Computed values

When gaseous Bi(NH2)3⁻ (doublet, anion of: triamidobismuth) is calculated with ωB97X-D3(BJ) (remark: the ion is at best metastable), the shortest distance from the central bismuth atom to a ligand nitrogen atom is 2.185 Å, the longest centre–ligand distance r_max(Bi–N) is 2.323 Å, the smallest nitrogen–bismuth–nitrogen angle is 79 degrees and the widest N–Bi–N angle is 143 degrees.